HSE06-D3(BJ)//r²SCAN+rVV10 with a CCSD(T) cluster correction predicts that the reaction SiH4(g) → SiH3* + H* (dissociative adsorption) at the two atoms of one dimer (bare Si and bare Si) on otherwise Cl-covered Si(001)-2×1 (2.36 nm² cell) (remark: not checked against measurements) has an adsorption energy before reaction (negative if bound) of -0.52 eV and a reaction energy with the separated reactants as the zero of energy, to the product of -2.39 eV.

LDA on r²SCAN+rVV10 geometries gives a free-standing (011) film of 8 cation layers cut from monoclinic (P21/c) ZrO2 (with 3 HF taken up on each face per 38 Å² cell) (remark: not checked against measurements) a surface energy γ (mean of both faces, relative to the crystal and free HF at 0 K) of -1.0 J m-2, a relative energy (references: bulk monoclinic P21/c and free HF, 0 K) of -309.4 meV per cation and an average adsorption energy E_ads per HF molecule, referenced to the clean slab (negative if favourable) of -2.158 eV.

r²SCAN+rVV10 gives a single Ir adatom on bare CoSi2(111), ending in a Si-Co-Si trilayer (remark: this method missed its lab check on metal adatoms) an adatom binding energy relative to the free atom (negative = bound) of -7.972 eV.

DD-PBE0 on r²SCAN geometries predicts that interstitially incorporated Sc in amorphous Si3N4 (averaged over the lowest-energy site in each cell) (remark: not checked against measurements; a learned potential made the glass; the guest binds to a flaw of the glass in some cells) has a (+3/+1) level relative to the valence band maximum of 1.90 eV.